Simulation summary

Task: estimate the PET-OMAD-S (machine-learned potential) result for SnCd2S3 in I4/mmm.
Answer: elastic stiffness coefficient c44 23.37 GPa

Task: estimate the r2SCAN meta-GGA result for Si2GeO6 in C2 (+1.6% biaxial strain in the (001) plane).
Answer: electron effective mass 0.53 m_e

Task: estimate the GGA-PBE result for Pd4GeSi3 in R3 (remark: doubtful: it includes the strain energy of another functional's geometry).
Answer: E_f -0.34 eV atom⁻¹

Task: estimate the GGA-PBEsol result for HfTa2Nb2N5 in I4mm (+1.6% biaxial strain in the (001) plane).
Answer: ε⊥ (normal to the (001) plane) -0.790 %

Q: What does rVV10 give for Cd3Sn3SeS2Te3 in Cm?
A: The E_f is -0.40 eV atom⁻¹.

Task: estimate the GGA-PBE result for an isolated sheet of GeSb2Se2Te2 (+2.4% biaxial strain in its plane) (remark: doubtful).
Answer: valence band maximum below the vacuum level 4.48 eV

Task: estimate the GFN1-xTB (tight binding) result for NbMoS3Se in P3m1 (remark: doubtful: it relaxed to a cell whose proportions differ from the given one's by over 8%).
Answer: DOS near EF (about ±0.4 eV) 0.505 states/eV per atom

Task: estimate the SevenNet-0 (machine-learned potential) result for Ga2YLaO6 in P-3m1 (remark: without LO-TO splitting).
Answer: maximum zone-center phonon frequency (no LO-TO splitting) 697 cm⁻¹